Simulation summary

At the PBEsol on HSE06 geometries level, interstitial O (charge -2; 1.8 Å into the amorphous InGaZnO4 from the interface; nearest its centre are O at 0.0 Å, Zn at 1.9 Å and Ga at 1.9 Å) in a stack of a-SiO2/a-InGaZnO4 stack (remark: atoms' shifts narrowly missed their lab check; one small model of the interface; includes a wider rearrangement of the stack) shows an initial-state Zn 2p binding-energy shift caused by the defect (one atom 3.4 Å from the defect's centre) of -0.42 eV, an initial-state O 1s binding-energy shift caused by the defect (one atom 3.4 Å from the defect's centre, the lower in value of 2 sorts there) of -0.25 eV, an initial-state O 1s binding-energy shift caused by the defect (one atom 3.4 Å from the defect's centre, the higher in value of 2 sorts there) of 0.03 eV and an initial-state Si 2p binding-energy shift caused by the defect (one atom 3.5 Å from the defect's centre) of -0.46 eV.